First-principles data

Formula	Symmetry	System	measured	Method	Remark	Result
SnPb4Te5	I4/mmm	(001) face, film 16.0 angstroms in thickness	Pb0.8Sn0.2Te (alloy, Fm-3m): band gap = 0.21 eV (300 K, p-type, near-surface region, from extrapolation of capacitance curve, electrolyte capacitance-voltage)	r2SCAN	-	calculated electronic band gap 0.8 eV
Cd8S5SeTe2	Pmm2	neutral Cd vacancy (site 1 of 6), 32 atoms per supercell	-	r2SCAN+D4	doubtful: the moment doesn't fit the electron count, so bands are partly filled on this k-mesh	total magnetic moment per cell 0.728 μ_B; maximum spin magnetic moment on a single atom 0.179 μ_B
HfGeS	P4/nmm	(100) surface, 3.6 Å film	-	HSE06	doubtful: it includes the strain energy of another functional's geometry	surface energy σ 0.9 J m-2
AuFr5Br4	I4/mmm	-	-	r2SCAN	-	direction-averaged hole mass mh (harmonic mean) 0.794 m₀